Crystal	Symmetry	Case	Method	Calculated bandgap energy [eV]
SrLa2Cu6	-	(10-10) film, about 13 Å thick ({11-20} on the underlying hexagonal axes), with Li for the outermost Cu	HISS	0.00
PdPtGe	P4/nmm	(100) surface, 5.7 Å film	r2SCAN	0.00
Au2Zn3(100) surface	No. 43	6.9 Å thick	HSE06	0.00
Ti3Pt3Ge2Si(100) surface	No. 44	8.3 Å thick	HSE06	0.31